non-crystalline SnO2, reaction Sn-O + NH3 → Sn-NH2 + H-O of one molecule with one Sn-O bond, in the pristine host without the molecule, for one 2.07 Å bond chosen as representative, with 5 O around the target Sn and 3 Sn around the leaving O, at 113° and 128° to the bond | r²SCAN+rVV10 (remark: a learned potential made the glass) | net charge on the attacked Sn by Bader partitioning 2.54 e | q_Bader(leaving O) -1.28 e